compound  symmetry  case  functional  remark  result
RbSb5S8  Cm  -  HSE06  -  hole Fermi surface complexity factor (HSE06) 4.2; smallest eigenvalue of the HSE06 hole effective mass tensor 0.71 mₑ; largest eigenvalue of the HSE06 hole effective mass tensor 7.54 mₑ; smallest HSE06-calculated vertical energy distance from the hole band to the next band near the VB edge 0.11 eV; assured hole Fermi surface complexity factor (HSE06) 2.9; assured hole density-of-states effective mass (HSE06) 2.24 mₑ
Zr3SnO8 (zirconium tin oxide)  P-43m  -  GGA-PBEsol  -  bulk modulus B 222 GPa
ZnIn4P4S  R3m  -  r²SCAN  -  optical dielectric constant calculated with r2SCAN 8.76
Sc-Cu-Ga compound Sc3Cu2Ga  P-3m1  (11-20)-oriented surface  r²SCAN  -  surface formation energy 1.39 J/m²
SrCa3La2Bi2O12  P1  -  r2SCANh, of the electrons alone, at long wavelengths  -  linear birefringence 0.033; refractive index 1.988
antiperovskite BiCa3N  Pm-3m  -  HSE06, on the structure from r2SCANh  -  optical dielectric constant ε_∞ calculated with HSE06 9.13
Sc3ZrO  P4/mmm  -  r²SCAN  -  density 4.26 g/cm³; formation energy with respect to competing phases 110 meV per atom; crystal binding energy relative to isolated atoms 5.30 eV/atom; Fermi-level density of states 1.02 per eV per atom
P8Te3  R-3m  -  r2SCAN+D4  -  magnetization M 0.00 μB per atom
(301)-oriented P2S3 surface  Pnma  -  r2SCAN+rVV10  perhaps lowered by a distortion  surface formation energy 0.21 J/m²
Mg-Pd compound MgPd2  Pnma  -  r²SCAN  -  spectral bandwidth of optical hyperbolicity 0.00 eV; chroma 5.3; lightness index L* 82; colour coordinate a* 0.00; b* 5; minimum principal-axis plasma energy ħω_p,min 3.74 eV
Sr4SnN4 (strontium tin nitride)  P-1  -  r2SCAN+U  -  theoretical energy gap 1.07 eV
MgCd2ZnTe4  I-4  -  HSE06  -  BTE-calculated κ_latt in the direction of easiest heat flow at room temperature (DFT-HSE06) 5.45 W/mK
SrSn3S4 (strontium tin sulfide)  R3m  gap: HSE06, wavelength: 589, thickness: 500  r2SCAN with independent particles and HSE06's gap  -  spread of the absorption onset energy E_onset between polarisations 0.10 eV; α(589 nm) 10.54 per μm; photovoltaic efficiency limit for an absorber thickness of 500 nm 28.6 %; ε_∞ (IPA) 9.23
scheelite-type Mo2YNaO8  I-4  -  G0W0@r2SCAN  -  onset energy of fast electron-initiated impact ionization (G0W0) 9.39 eV; theoretical G₀W₀ bandgap E_g entering the impact ionisation rates 5.36 eV; G0W0 onset of fast hole-initiated impact ionisation 16.9 eV; G_0W_0 lifetime τ_e at E − E_CBM = 15 eV 1.28 fs
chalcopyrite InLiTe2  I-42d  -  Boltzmann equation in r2SCAN+rVV10  -  Wigner coherence term as a fraction of the total lattice thermal conductivity at room temperature (r2SCAN, Boltzmann transport) 1.54 %; κ_lat anisotropy (most conductive over least conductive direction) at room temperature in r2SCAN with a dispersion correction 1.33; κ_lat along the lowest-conductivity axis (T = 300 K, r2SCAN+rVV10) 3.99 W/mK; mode-averaged phonon linewidth normalized by frequency at room temperature in r2SCAN with van der Waals corrections 1.3 %; isotropic average of the lattice thermal conductivity tensor at room temperature (Boltzmann transport, r2SCAN meta-GGA) 4.43 W/mK
La4P3Se  Cmmm  -  r2SCAN with the coupling to phonons  -  Sommerfeld coefficient γ (r2SCAN, SOC-corrected where applicable) 5.77 mJ/(mol K²)